Calculated properties

Q: What does r2SCAN give for C on N's site next to C on N's site in wurtzite GaN (space group P63mc)?
A: The binding energy (positive if they attract) (C_N(+1) + C_N(+1) → C_N–C_N(+2)) is 1.41 eV, the binding energy (positive if they attract) (C_N(-1) + C_N(0) → C_N–C_N(-1)) is 0.40 eV and the binding energy (positive if they attract) (C_N(-1) + C_N(-1) → C_N–C_N(-2)) is -0.47 eV.